| Formula | Symmetry | Case | Theory | Remark | Result |
|---|---|---|---|---|---|
| rhombohedral GeBiSbTe₄ | #160 | 2D sheet, 1 ML | optB88-vdW | doubtful | IP 4.9 eV |
| Ge5SiN8 | I-4 | Ga substituting for Ge (site 1 of 2), 1 in 10 | GGA-PBEsol | - | substitution energy E_sub 0.7 eV |
| orthorhombic Zr₂GeSiO₈ | #35 | neutral O vacancy (site 3 of 4), 24-atom simulation cell, with respect to the elemental phases | GGA-PBE | - | formation enthalpy 4.3 eV |
| tetragonal Na₂BaNBr | #123 | Cd substituting for Na, dopant: Cd, 6.25% | GGA-PBEsol | - | a-axis lattice constant 4.747 angstrom; unit-cell edge length c 5.484 angstrom; average of the 2 shortest interatomic distances from the doping site 2.079 angstrom; change in cell volume per atom 0.168 % |